First-principles data

Al4MgNi (space group No. 51) | DFT-r2SCAN | states at the Fermi level per eV per atom of its element (Ni 3d) 0.22 | states at the Fermi level per eV per atom of its element (Al 3p) 0.19
Ta3C (space group Pmmn) | DFT-r2SCAN | states at the Fermi level per eV per atom of its element (Ta 5d) 0.42 | states at the Fermi level per eV per atom of its element (C 2p) 0.068
CaLuNi2Al4 (space group Amm2) | DFT-r2SCAN | states at the Fermi level per eV per atom of its element (Ca 3d) 0.37 | states at the Fermi level per eV per atom of its element (Lu 5d) 0.72 | states at the Fermi level per eV per atom of its element (Lu 4f) 0.002 | states at the Fermi level per eV per atom of its element (Ni 3d) 0.30 | states at the Fermi level per eV per atom of its element (Al 3p) 0.37
SrMg5Pd2 (space group Immm) | DFT-r2SCAN | states at the Fermi level per eV per atom of its element (Sr 4d) 0.96 | states at the Fermi level per eV per atom of its element (Pd 4d) 0.13
In2SnSr (space group No. 11) | DFT-r2SCAN | states at the Fermi level per eV per atom of its element (Sr 4d) 0.29 | states at the Fermi level per eV per atom of its element (In 5s) 0.063 | states at the Fermi level per eV per atom of its element (In 5p) 0.24 | states at the Fermi level per eV per atom of its element (Sn 5s) 0.045 | states at the Fermi level per eV per atom of its element (Sn 5p) 0.16
BaCa2Pd9 (space group No. 166) | DFT-r2SCAN | states at the Fermi level per eV per atom of its element (Ba 5d) 0.24 | states at the Fermi level per eV per atom of its element (Ca 3d) 0.098 | states at the Fermi level per eV per atom of its element (Pd 4d) 0.87
Hg2TeS (space group P-4m2) | r²SCAN+rVV10 | states at the Fermi level per eV per atom of its element (Hg 5d) 0.002 | states at the Fermi level per eV per atom of its element (Te 5s) 0.00 | states at the Fermi level per eV per atom of its element (Te 5p) 0.019 | states at the Fermi level per eV per atom of its element (S 3p) 0.008
La2Cu3Si3 (space group Amm2) | DFT-r2SCAN | states at the Fermi level per eV per atom of its element (La 5d) 0.59 | states at the Fermi level per eV per atom of its element (La 4f) 0.060 | states at the Fermi level per eV per atom of its element (Cu 3d) 0.090 | states at the Fermi level per eV per atom of its element (Si 3p) 0.26
La2Ni2Y (space group No. 127) | DFT-r2SCAN | states at the Fermi level per eV per atom of its element (La 5d) 1.17 | states at the Fermi level per eV per atom of its element (La 4f) 0.11 | states at the Fermi level per eV per atom of its element (Y 4d) 1.01 | states at the Fermi level per eV per atom of its element (Ni 3d) 0.30
NiPt3 (space group No. 166) | DFT-r2SCAN | states at the Fermi level per eV per atom of its element (Ni 3d) 0.33 | states at the Fermi level per eV per atom of its element (Pt 5d) 0.82
ordered La3PTe0.5S1.5 (space group No. 12) | r²SCAN+rVV10 | states at the Fermi level per eV per atom of its element (La 5d) 0.58 | states at the Fermi level per eV per atom of its element (La 4f) 0.12 | states at the Fermi level per eV per atom of its element (P 3p) 0.075 | states at the Fermi level per eV per atom of its element (Te 5s) 0.002 | states at the Fermi level per eV per atom of its element (Te 5p) 0.060 | states at the Fermi level per eV per atom of its element (S 3p) 0.050
BiIn3Zr12 (space group No. 47) | DFT-r2SCAN | states at the Fermi level per eV per atom of its element (Zr 4d) 1.05 | states at the Fermi level per eV per atom of its element (In 5s) 0.032 | states at the Fermi level per eV per atom of its element (In 5p) 0.29 | states at the Fermi level per eV per atom of its element (Bi 6s) 0.029 | states at the Fermi level per eV per atom of its element (Bi 6p) 0.26